Simulation summary

| compound | space group | functional | result |
|---|---|---|---|
| Cu<sub>2</sub>LuDyO<sub>4</sub> | No. 10 | DFT-r2SCAN | energy separation between the CBM and the opposite-spin conduction band edge 0.00 eV; splitting between the lowest and next conduction bands at the conduction band minimum 0.99 eV; closest approach in energy of the top valence band to the next lower band around the VBM 0.01 eV; m<sub>h</sub>* along the lightest direction 2.19 m₀; hole effective mass in the heaviest direction 8.58 m₀; abs(E<sub>v</sub>↑ − E<sub>v</sub>↓) 0.00 eV |
| Pb3O2(OH)2·H2O | P42/nmc | DFT-r2SCAN | energy separation between the CBM and the opposite-spin conduction band edge 0.00 eV; splitting between the lowest and next conduction bands at the conduction band minimum 0.00 eV; closest approach in energy of the top valence band to the next lower band around the VBM 0.00 eV; m<sub>h</sub>* along the lightest direction 3.73 m₀; abs(E<sub>v</sub>↑ − E<sub>v</sub>↓) 0.00 eV; energy separation between the highest and second-highest valence bands at the VBM k-point 0.02 eV |
| SnGeSiO<sub>6</sub> | No. 102 | a calculation of effective masses (r2SCAN on HSE06's structure, without spin-orbit coupling) | energy separation between the CBM and the opposite-spin conduction band edge 0.00 eV; splitting between the lowest and next conduction bands at the conduction band minimum 2.37 eV; closest approach in energy of the top valence band to the next lower band around the VBM 0.41 eV; m<sub>h</sub>* along the lightest direction 1.32 m₀; hole effective mass in the heaviest direction 1.98 m₀; abs(E<sub>v</sub>↑ − E<sub>v</sub>↓) 0.00 eV |
| ordered SrSmGa<sub>0.75</sub>Al<sub>0.25</sub>O<sub>4</sub> | No. 2 | DFT-r2SCAN | energy separation between the CBM and the opposite-spin conduction band edge 0.00 eV; splitting between the lowest and next conduction bands at the conduction band minimum 0.27 eV; closest approach in energy of the top valence band to the next lower band around the VBM 0.00 eV; m<sub>h</sub>* along the lightest direction 0.76 m₀; abs(E<sub>v</sub>↑ − E<sub>v</sub>↓) 0.00 eV; energy separation between the highest and second-highest valence bands at the VBM k-point 0.01 eV |
| Be<sub>2</sub>Si<sub>3</sub>CN<sub>4</sub> | No. 22 | a calculation of effective masses (r2SCAN on HSE06's structure, without spin-orbit coupling) | energy separation between the CBM and the opposite-spin conduction band edge 0.00 eV; splitting between the lowest and next conduction bands at the conduction band minimum 0.87 eV; closest approach in energy of the top valence band to the next lower band around the VBM 0.00 eV; m<sub>h</sub>* along the lightest direction 1.10 m₀; hole effective mass in the heaviest direction 1.48 m₀; abs(E<sub>v</sub>↑ − E<sub>v</sub>↓) 0.00 eV |
| Li2AlBS4 | I-4 | a calculation of effective masses (r2SCAN on HSE06's structure, without spin-orbit coupling) | energy separation between the CBM and the opposite-spin conduction band edge 0.00 eV; splitting between the lowest and next conduction bands at the conduction band minimum 1.82 eV; closest approach in energy of the top valence band to the next lower band around the VBM 0.26 eV; m<sub>h</sub>* along the lightest direction 1.00 m₀; hole effective mass in the heaviest direction 1.23 m₀; abs(E<sub>v</sub>↑ − E<sub>v</sub>↓) 0.00 eV |
| AlLi<sub>5</sub>Te<sub>4</sub> | No. 59 | DFT-r2SCAN | energy separation between the CBM and the opposite-spin conduction band edge 0.00 eV; splitting between the lowest and next conduction bands at the conduction band minimum 0.24 eV; closest approach in energy of the top valence band to the next lower band around the VBM 0.04 eV; m<sub>h</sub>* along the lightest direction 0.35 m₀; hole effective mass in the heaviest direction 3.64 m₀; abs(E<sub>v</sub>↑ − E<sub>v</sub>↓) 0.00 eV |
| GaBeSiN<sub>3</sub> | No. 33 | a calculation of effective masses (r2SCAN on HSE06's structure, without spin-orbit coupling) | energy separation between the CBM and the opposite-spin conduction band edge 0.00 eV; splitting between the lowest and next conduction bands at the conduction band minimum 0.78 eV; closest approach in energy of the top valence band to the next lower band around the VBM 0.00 eV; m<sub>h</sub>* along the lightest direction 1.20 m₀; hole effective mass in the heaviest direction 3.84 m₀; abs(E<sub>v</sub>↑ − E<sub>v</sub>↓) 0.00 eV |